compound  symmetry  case  theory  remark  result
IrCo8Ni3  P3m1  Mn substituting for Ni (site 3 of 3), 11.1% Mn  PBEsol  -  density of states within about 0.4 eV of the Fermi level 1.123 states/eV per atom; spin polarisation near the Fermi level -36.63 %; net spin moment of the cell 47.45 μB; largest spin moment on one atom 2.934 μB
Heusler NbCo2Al  Fm-3m  neutral Al-on-Nb antisite, 32-atom cell  HSE06  -  density of states within about 0.4 eV of the Fermi level 0.290 states/eV per atom; spin polarisation near the Fermi level 23.79 %; net spin moment of the cell 14.01 μB; largest spin moment on one atom 1.378 μB
Co4 Cu1  I4/mmm  neutral missing Co atom (next to 12 Co), supercell of 25 atoms  HSEsol  doubtful: the cells may be in different spin or electronic states, so their differences needn't come from the stated change  density of states within about 0.4 eV of the Fermi level 0.287 states/eV per atom; spin polarisation near the Fermi level -29.71 %; net spin moment of the cell 36.84 μB; largest spin moment on one atom 2.121 μB
rock-salt ScS  Fm-3m  -  r²SCAN  -  density of states within about 0.4 eV of the Fermi level 0.522 states/eV per atom